Compound; Symmetry; Method; Result
K₂Nb₃F₉; P-1, No. 2; r2SCAN; "crystallographic density D_x 3.82 g/cm3; decomposition energy ΔE_d (compound minus competing phases) -8 meV atom⁻¹; cohesive energy per atom 5.09 eV/atom"
corundum-type Mg₄Nb₂O₉; -; r2SCAN; formation energy of the most stable exchange antisite pair 1.82 eV
Ba₈LaZr₆TaO₂₄; Pm-3m, No. 221; r²SCAN0; calculated electronic band gap 4.85 eV
Y₄MgGa₁₂; Im-3m, No. 229; r2SCAN; formation energy -0.53 eV/atom